When Ac₃GeS₂ (C2/c, No. 15) is calculated with DFT-r2SCAN, the shear modulus is 38 GPa and the Young's modulus is 95 GPa.
When KB₄CN₃ (Cmcm, No. 63) is calculated with DFT-r2SCAN, the net moment is 0.00 μB per atom.
We ran r2SCAN+rVV10 on AlGeAsO₆ (Pmn2₁, No. 31) and found that its density is 5.48 g/cm³, its energy above competing phases is 30 meV/atom and its cohesive energy is 5.21 eV/atom.
Experiment gives In2BP3O12 (hexagonal) a density of 3.901 g/cm³ (calculated from X-ray cell). We ran DFT-r2SCAN on In2BP3O12 (P63/m) and found that its density is 3.84 g/cm³, its energy above competing phases is 11 meV/atom and its cohesive energy is 5.39 eV/atom.